rev-vdW-DF2 run on PdP2 (palladium diphosphide) (Cmce) finished: magnetization M = 0.00 Bohr magnetons per atom
DFT-r2SCAN run on TiIr2Be (Fm-3m) finished: magnetization M = 0.00 Bohr magnetons per atom
DFT-r2SCAN run on TaMoCN (P3m1) finished: magnetization M = 0.00 Bohr magnetons per atom
DFT-r2SCAN run on Sc2Fe (P-1) (remark: the magnetic order is undecided) finished: magnetization M = 0.00 Bohr magnetons per atom
DFT-r2SCAN run on Cu2BeSiS4 (I-4) finished: magnetization M = 0.00 Bohr magnetons per atom
r2SCAN+rVV10 run on ordered Mg0.5Cd0.25Zn0.25Se (I-42m) finished: magnetization M = 0.00 Bohr magnetons per atom
DFT-r2SCAN run on SrAg6Al4Ge2O12 (C2/m) finished: magnetization M = 0.00 Bohr magnetons per atom
DFT-r2SCAN run on TlCu3S2 (P-3m1) finished: magnetization M = 0.00 Bohr magnetons per atom